Calculated properties

Crystal, Symmetry, System, Method, Remark, Result
Mo(CH2CHCH2)(CO)* fragmentation step giving Mo(CH2CHCH2)* + CO* on an Mo(321) slab, -, -, optB88-vdW//rev-vdW-DF2, this method puts whole depositions too far uphill, reaction energy (each species adsorbed separately) 0.35 eV
parallel-stacked bilayer GaSe in the AbbA BccB configuration, -, "anions in capital letters, lowest plane first, field D/ε0 applied along the stacking axis, positive bottom to top, atoms not allowed to move, steps give the vacuum over the slab relative to that under it, omitting the drop the field alone would produce", r2SCAN+rVV10, not checked against measurements, electrostatic potential step at 2 V/nm 2643.5 mV
"NMe3 adsorbed on hydroxylated α-Al2O3(0001), with 15.3 bridging OH per nm²", -, 0.73 intact molecules per nm², ωB97M-V//r2SCAN+rVV10, not checked against measurements, adsorption energy (negative if bound) -0.66 eV
Si(100)-(2×1)-H phase with all dimers doubly occupied as H–Si–Si–H, -, "band of the Si-H stretch of SiH bonded to three Si (2 modes per cell) at the reacting site before the step Si-H* + SiMe3Cl → Si-SiMe3* + HCl, in-plane cell area of 1.2 nm²", r2SCAN+rVV10, "not checked against measurements; this method's intensities are noisy on Si and Ge, and weak ones by twofold or more", "infrared intensity (per cell, field normal to the surface) 37 km/mol"
In2O3 in the amorphous phase, -, "O atom (bonded to 3 In at 2.03 to 2.09 Å), quenched structure 3, no defects", HSE06 on r2SCAN geometries, such values missed their lab check; a learned potential made the glass, quadrupole coupling C_Q of ¹⁷O 6.21 MHz
anatase polymorph of TiO2 with substitution of 2 Ti by In and 2 O by Cl in every 8 formula units, -, "most stable configuration found, fully relaxed cell, Cm symmetry, parent anatase axes a ≤ b", DFT (LDA), not checked against measurements; the anatase cell is probably only metastable; includes local shifts around the defects, mean polar displacement of Ti along a 0.000 Å; mean polar displacement of Ti along b 0.252 Å; mean polar displacement of Ti along c 0.018 Å; ionic polarization from formal charges 27.3 μC/cm²
bare Cu(111), -, "(dimethylamino)trimethylsilane adsorbed, 0.88 nm² cell", transition-state theory on r2SCAN+rVV10, -, Arrhenius activation energy of molecular desorption (250 °C) 0.86 eV; log10 of the prefactor of molecular desorption in s⁻¹ (250 °C) 18.0; log10 of the rate constant of molecular desorption in s⁻¹ (150 °C) 7.8; log10 of the rate constant of molecular desorption in s⁻¹ (250 °C) 9.7; log10 of the rate constant of molecular desorption in s⁻¹ (350 °C) 11.0; log10 of the rate constant of molecular desorption in s⁻¹ (450 °C) 12.0
a-InGaZnO (In:Ga:Zn = 4:2:3), -, "O atom (bonded to 3 In and 1 Zn at 2.09 to 2.35 Å), quenched structure 6, no defects", LAK on r2SCAN geometries, such values missed their lab check; a learned potential made the glass, quadrupole coupling C_Q of ¹⁷O -2.09 MHz
low-density amorphous structure of InGaZnO4 at 5.24 grams per cubic centimetre, -, "H atom (neighbours Zn at 1.85 Å (which has 3 O), In at 1.86 Å (4 O); nearest O at 2.73 and 2.97 Å) at an O vacancy holding one H (charge +1; as H on metal; the missing O was bonded to 1 In and 2 Zn; nearest metals In at 1.9 Å, Zn at 2.2 Å, Zn at 2.3 Å, Zn at 3.3 Å and In at 4.1 Å)", DFT-r2SCAN, "such values missed their lab check, which had only other elements; a learned potential made the glass; includes a lasting rearrangement of the glass", quadrupole coupling C_Q of ²H 0.059 MHz; field-gradient asymmetry η 0.12
gaseous MgH2, -, name: magnesium dihydride, CCSD(T)//ωB97X-D3(BJ), not checked against measurements, vertical ionization energy 9.82 eV; adiabatic ionization energy (the cation is in loosely held pieces) 7.37 eV
the reaction AlCpCl* → AlCl* + (Cp)* on Al/Sc-terminated Al3Sc(111), -, -, harmonic transition-state theory on optB88-vdW//rev-vdW-DF2, the same calculation in rev-vdW-DF2 missed its lab check on barriers, "log10 of the forward rate constant in s⁻¹ (200 °C) 8.6; log10 of the forward rate constant in s⁻¹ (300 °C) 9.2; log10 of the forward rate constant in s⁻¹ (400 °C) 9.7; log10 of the backward rate constant in s⁻¹ (300 °C, per site at unit coverages) 4.6"
a-InGaZnO (In:Ga:Zn = 2:1:2), -, "O atom (bonded to 2 In and 2 Zn; 3.85 Å from the defect) at an O vacancy (charge +2; the missing O was bonded to 2 In, 1 Ga and 1 Zn; nearest metals Zn at 1.9 Å, Ga at 2.0 Å, In at 2.4 Å, In at 2.6 Å and Ga at 3.3 Å)", LAK on r2SCAN geometries, such values missed their lab check; a learned potential made the glass, quadrupole coupling C_Q of ¹⁷O 2.77 MHz
the gas-phase ion-pair formation e⁻ + InMe2(SiH3) → InMe2⁺ + SiH3⁻ + e⁻, -, -, r2SCAN-D4//ωB97X-D3(BJ), not checked against measurements, thermochemical threshold energy at 0 K 7.09 eV
Y-doped wurtzite Al0.75Sc0.25N with Y on 16.7% of cation sites, -, "(0001) film, -3% epitaxial strain, one Al28Sc12Y8N48 SQS supercell", DFT-PBEsol, the same calculation in r2SCAN+rVV10 missed its lab check, electromechanical coupling kt² 11.0 %
Hf–N bond cleavage in Hf(OH)3-NHHf(OH)3 (a cluster model of an oxidized hafnium nitride surface) by H3PO4 in aqueous solution, -, "with 3 extra explicit water molecules and 1 M etchant, route where the new group first attaches to the metal", LC-ωPBE-D3(BJ)/SMD//B3LYP-D4, "this method missed its lab check; includes the metal's uptake of water; the metal may hold too few waters; forms with a further bridge, which can be much lower, were left out", "Gibbs energy of the reactant complex relative to the separated reactants (25 °C) -145.5 kJ/mol; Gibbs energy of the first transition state relative to the separated reactants (Hf-O forms, 25 °C) -134.8 kJ/mol; Gibbs energy of the intermediate relative to the separated reactants (with the bond whole and a new group other than water on the metal, 25 °C) -211.8 kJ/mol; Gibbs energy of the product complex relative to the separated reactants (25 °C) -261.4 kJ/mol"
diamond-cubic Ge, Fd-3m, "Pb on Ge's site, neutral, 1e20 defects/cm³, 300 K, relaxation-time approximation", HSE06 (partly with r2SCAN force constants) + T-matrix and Boltzmann transport, the same calculation in r2SCAN missed its lab check, phonon frequency (below which 50% of the heat is carried) 0.99 THz; phonon mean free path (below which 50% of the heat is carried) 750 nm
amorphous silicon oxycarbide with 9% C and no H (modelled as Si42C10O64), -, "reaction Si-C + NH3 → Si-NH2 + H-C of one molecule with one Si-C bond, at one 1.89 Å bond picked as typical, with the attacked Si bonded to 2 O and 2 C, and the leaving C to 4 Si at angles of 84°, 103° and 112° to the bond", r2SCAN+rVV10, the glass is a bond-switching model, "calculated gap of the cell at Γ (before the molecule comes) 5.29 eV; calculated gap of the cell at Γ (with the molecule beside it, before it reacts) 5.27 eV; calculated gap of the cell at Γ (at the transition state) 3.83 eV; calculated gap of the cell at Γ (in the product) 5.09 eV"
β-Si3N4, -, "P dopant on a N site (PN), Wyckoff 6h site, 3 Si neighbours at 1.74 Å on average, chemical potentials of the pure elements", r2SCAN with HSE06 band edges, not converged with the cell's size; not checked against measurements, formation energy with Fermi level in mid gap 5.03 eV; most stable charge with Fermi level in mid gap 0.00 e
a 3-atom Ru cluster on bare monoclinic HfO2(-111), -, "lowest form found, unreacted with the surface", r2SCAN+rVV10, this method missed its lab check; rests on an intact structure that is metastable against reacting with the surface, binding energy per atom against isolated adatoms (positive if bound) 1.23 eV; energy to detach one atom as an isolated adatom 1.88 eV
the reaction cyclo[CH2CH2CHCHCH]* → CpH* + H* on Al/Rh-terminated RhAl(110), -, -, harmonic transition-state theory on r2SCAN+rVV10//rev-vdW-DF2, the same calculation in rev-vdW-DF2 missed its lab check on barriers, "log10 of the forward rate constant in s⁻¹ (200 °C) 6.5; log10 of the forward rate constant in s⁻¹ (300 °C) 7.7; log10 of the forward rate constant in s⁻¹ (400 °C) 8.6; log10 of the backward rate constant in s⁻¹ (300 °C, per site at unit coverages) 2.4"
amorphous InGaO_x (In/Ga = 3/1), -, "O atom (bonded to 3 In at 2.02 to 2.09 Å), quenched structure 1, no defects", r2SCAN with semicore states, such values missed their lab check; a learned potential made the glass, quadrupole coupling C_Q of ¹⁷O 4.48 MHz
"antipolar orthorhombic (Pbca) ZrO2 with Y on 6.25% of the cation sites, Ga on 6.25% of the cation sites and compensating vacancies on 3.12% of the O sites", -, "stress-free, one quasi-random Zr28Y2Ga2O62 cell", r2SCAN+rVV10, not checked against measurements, shortest edge of the pseudocubic cell 5.063 Å; middle edge of the pseudocubic cell 5.111 Å; longest edge of the pseudocubic cell 5.209 Å
gas-phase dissociation P(OEt) → P + OEt, -, -, B2GP-PLYP-D3(BJ)//ωB97X-D3(BJ), not checked against measurements; a structure keeps a stray imaginary mode, bond dissociation energy at 0 K 3.28 eV
"vacancy-compensated Ga-doped ZrO2 (monoclinic, P21/c) with 6.25% Ga on cation sites and 1.56% vacancies on O sites", -, "+2% biaxial strain relative to the polar phase's (001) plane, lowest-energy orientation for this phase, one Zr30Ga2O63 SQS cell", DFT (LDA), not checked against measurements, shortest edge of the pseudocubic cell 5.098 Å; middle edge of the pseudocubic cell 5.107 Å; longest edge of the pseudocubic cell 5.301 Å
SiC, P63mc, "P on Si's site at the single Shockley stacking fault (4,2) on (0001), 6H polytype, Zhdanov numbers counted towards the Si face, charge +1", DFT-r2SCAN, -, Bader charge of P (on the site nearest the fault plane) 2.50 e; distance from P to its nearest atom (on the site nearest the fault plane) 1.822 Å; Bader charge of P (far from the fault) 2.53 e; distance from P to its nearest atom (far from the fault) 1.82 Å
gas-phase ion-pair formation e⁻ + ZrCl3(OPh) → ZrCl3⁺ + OPh⁻ + e⁻, -, -, r2SCAN-D4//ωB97X-D3(BJ), not checked against measurements, thermochemical threshold energy at 0 K 9.71 eV
Sc at the symmetric Σ7 (21-30)[0001] tilt GB in hexagonal close-packed Ru, -, "substituted for Ru, areal solute concentration 3.28 atoms/nm²", PBEsol + Landauer transport, the same calculation in r2SCAN missed its lab check on pure metals' clean boundaries; may not be converged, specific resistance added to the clean boundary's 0.233 fΩ m²; specific resistance 0.812 fΩ m²; mean electron reflection probability 54.2 %; Landauer conductance per area 0.6673 ×10¹⁵ S/m²
biaxially strained (−1.5%) clean Si(001)-(2×1), -, "reaction Sn (adatom) + Si (top layer) → Sn (top layer) + Si (adatom) (incorporation of an adatom), A = 2.29 nm² per surface cell", r2SCAN+rVV10, not checked against measurements, incorporation energy (negative if favourable) 0.23 eV
a-InGaZnO (In:Ga:Zn = 1:3:2), -, "O atom (bonded to 1 In and 2 Ga; 2.25 Å from the defect) at an O vacancy (charge +2; the missing O was bonded to 1 In and 2 Ga; nearest metals Ga at 2.2 Å, In at 2.6 Å, Ga at 3.0 Å, Zn at 3.4 Å and In at 3.5 Å)", HSE06 on r2SCAN geometries, "such values missed their lab check; a learned potential made the glass; includes a lasting rearrangement of the glass; the sign means little, as η is near 1", quadrupole coupling C_Q of ¹⁷O 4.79 MHz
TiN(111) with NH adsorbed at full coverage in the would-be N positions of the next layer, -, "reaction N-H* + RuO4 → N-RuO3(OH)*, A = 0.93 nm² per cell", rev-vdW-DF2//r2SCAN+rVV10, r2SCAN+rVV10 missed its lab check on barriers; a structure isn't fully relaxed; includes a rearrangement of the surface, activation barrier (from the adsorbed state) 0.91 eV
nitrogen vacancy near the interface of silicon (001) with Si4O5N2, -, "3.7 Å from interface 2 in a-Si4O5N2, coordinated by 3 Si", DFT-HSE06, one site in one model, "net spin moment (charge state 0) 1 μB; shortest distance across the vacancy, Si-Si (charge state 0) 2.53 Å; largest Hirshfeld spin of one atom, on Si (charge state 0) 0.32 μB"
gas-phase dissociative ionization e⁻ + CF3CH=CHCF3 → CF3CHCH + CF3⁺ + 2 e⁻, -, "parent molecule: (E)-1,1,1,4,4,4-hexafluoro-2-butene", B2GP-PLYP-D3(BJ)//ωB97X-D3(BJ), this method's mean absolute error is over its lab check's limit, thermochemical threshold energy at 0 K 13.65 eV